Crystal  Symmetry  Case  Method  Remark  Result
La8AsTe4S3  R-3m  neutral As-on-S antisite, 32-atom cell  r²SCAN  -  density of states within about 0.4 eV of the Fermi level 0.453 states/eV per atom
tetragonal AlBaGa₂Zn  I4̄m2  neutral Ar interstitial (Arᵢ), 25-atom host supercell  r²SCAN  -  density of states within about 0.4 eV of the Fermi level 0.255 states/eV per atom
PdSi2P3  Imm2  S substituting for P (next to 2 Pd and 2 Si), 1 in 15  PBEsol  doubtful: the average over energy may be far from the value at the Fermi level itself, and can even change the other way  density of states within about 0.4 eV of the Fermi level 0.167 states/eV per atom
Mg3Zn2  C2/m  Al substituting for Zn, 1 in 12  r²SCAN  -  density of states within about 0.4 eV of the Fermi level 0.289 states/eV per atom
tetragonal Nb₃Ta₄V  P4/mmm  substitutional Mo on the Nb site (Mo_Nb) (14-fold site), 1 out of 12  r2SCAN+SOC  -  density of states within about 0.4 eV of the Fermi level 1.350 states/eV per atom
hexagonal Ag₂Al₃Sr  P6/mmm  substitutional Cu on the Ag site (Cu_Ag), 1 out of 12  r2SCAN+SOC  -  density of states within about 0.4 eV of the Fermi level 0.262 states/eV per atom
Ru4Co5  I4/mmm  -  PBEsol  -  density of states within about 0.4 eV of the Fermi level 1.388 states/eV per atom; spin polarisation near the Fermi level -2.79 %; largest spin moment on one atom 0.379 μB
tetragonal Ba₂Bi₃Ca₄F₂  I4/mmm  -  r²SCAN  -  density of states within about 0.4 eV of the Fermi level 0.528 states/eV per atom
orthorhombic CaNi₄Si₄Y  Cmmm  substitutional Pd on the Ni site (Pd_Ni), 1 out of 12  PBEsol  -  density of states within about 0.4 eV of the Fermi level 0.620 states/eV per atom
tetragonal AsCoCu  P4/nmm  -  PBEsol  -  density of states within about 0.4 eV of the Fermi level 0.680 states/eV per atom; spin polarisation near the Fermi level 4.47 %; largest spin moment on one atom 0.131 μB
monoclinic BCoLaRh₂  P2/m  substitutional Zn on the Co site (Zn_Co), 1 out of 6  r²SCAN  -  density of states within about 0.4 eV of the Fermi level 0.351 states/eV per atom; spin polarisation near the Fermi level -33.61 %; net spin moment of the cell 2.431 μB; largest spin moment on one atom 1.331 μB
monoclinic Cu₈Mg₃Y  Cm  neutral Cu vacancy defect (Vac_Cu) (site 2 of 4), 36-atom host supercell  LDA  -  density of states within about 0.4 eV of the Fermi level 0.460 states/eV per atom
La3Pd2Au3  Cmcm  -  PBEsol  -  density of states within about 0.4 eV of the Fermi level 0.533 states/eV per atom; shear modulus (Hill average) 24.48 GPa; Young's modulus (Hill average) 67.09 GPa; Poisson's ratio (Hill average) 0.370; longitudinal speed of sound in a polycrystal 3.291 km/s; transverse speed of sound in a polycrystal 1.493 km/s
SrCuO2  Cmcm  Lu substituting for Sr, 1 in 8  PBEsol  -  density of states within about 0.4 eV of the Fermi level 0.212 states/eV per atom
tetragonal Ag₈As  I4/mmm  -  PBEsol  -  density of states within about 0.4 eV of the Fermi level 0.296 states/eV per atom
triclinic Mo₂Te₈TiW  P1  neutral Te vacancy defect (Vac_Te) (site 2 of 8), 24-atom host supercell  HSE03  -  density of states within about 0.4 eV of the Fermi level 0.144 states/eV per atom
rhombohedral AgAl₃Ti₂  R3̄m  -  r2SCAN+D3(BJ)  -  density of states within about 0.4 eV of the Fermi level 0.521 states/eV per atom; spin polarisation near the Fermi level -34.60 %; largest spin moment on one atom 0.778 μB
Mg10Zn3Ga3  P-62m  neutral Zn-on-Ga antisite, 32-atom cell  r²SCAN  -  density of states within about 0.4 eV of the Fermi level 0.353 states/eV per atom
C15 TaV₂  -  substitutional Mg on the vanadium site (Mg_V), 1 out of 16  PBEsol  -  density of states within about 0.4 eV of the Fermi level 1.097 states/eV per atom
Sn2Si3  Cm  Sb substituting for Sn (site 1 of 4), 1 in 12  HSE03  -  density of states within about 0.4 eV of the Fermi level 0.180 states/eV per atom
rock salt indium monotelluride  -  -  PBEsol+D3(BJ)  -  density of states within about 0.4 eV of the Fermi level 0.454 states/eV per atom
rhombohedral Co₄NiSi₉W  R3m  neutral native Ni interstitial (Niᵢ), 45-atom host supercell  HISS  -  density of states within about 0.4 eV of the Fermi level 0.208 states/eV per atom
trigonal BaCaCu₂Si₂  P3̄m1  neutral Ca vacancy defect (Vac_Ca), 24-atom host supercell  optPBE-vdW  doubtful: the average over energy may be far from the value at the Fermi level itself, and can even change the other way  density of states within about 0.4 eV of the Fermi level 0.660 states/eV per atom
tetragonal AlMgSn₂Sr  I4̄m2  -  HSE06  -  density of states within about 0.4 eV of the Fermi level 0.296 states/eV per atom
tetragonal CuTe₄Ti₂  I4₁/amd  -  HSE06  doubtful: the run may have ended in a false, metastable or unconverged electronic or spin state  density of states within about 0.4 eV of the Fermi level 0.372 states/eV per atom; spin polarisation near the Fermi level 64.25 %; largest spin moment on one atom 0.784 μB
orthorhombic NbO₈Ti₂W  Pmmm  substitutional Hf on the Ti site (Hf_Ti) (site 1 of 2), 1 out of 6  r²SCAN  -  density of states within about 0.4 eV of the Fermi level 0.513 states/eV per atom
tetragonal Cu₄Mg₅Rh  P4/mmm  substitutional Ag on the Mg site (Ag_Mg) (site 2 of 3), 1 out of 20  PBEsol  -  density of states within about 0.4 eV of the Fermi level 0.311 states/eV per atom
trigonal Al₃Zn₂  P3̄m1  -  vdW-DF-cx  -  density of states within about 0.4 eV of the Fermi level 0.363 states/eV per atom
monoclinic Nb₅Ta₆  C2/m  neutral Nb on the Ta site (Nb_Ta) (site 1 of 3), 33-atom host supercell  r²SCAN  -  density of states within about 0.4 eV of the Fermi level 1.307 states/eV per atom
hexagonal CeIrSn  P6̄2m  substitutional Fe on the Ir site (Fe_Ir) (next to 3 Ce and 6 Sn), 1 out of 9  PBEsol  doubtful  density of states within about 0.4 eV of the Fermi level 2.794 states/eV per atom
trigonal C₂N₄Nb₅W  P3m1  neutral Nb vacancy defect (Vac_Nb) (site 4 of 5), 48-atom host supercell  rev-vdW-DF2  -  density of states within about 0.4 eV of the Fermi level 0.276 states/eV per atom
L12 CrPt₃  Pm3̄m  substitutional Au on the Cr site (Au_Cr), 1 out of 8  HSE06  -  density of states within about 0.4 eV of the Fermi level 0.784 states/eV per atom; spin polarisation near the Fermi level 24.90 %; net spin moment of the cell 23.72 μB; largest spin moment on one atom 3.493 μB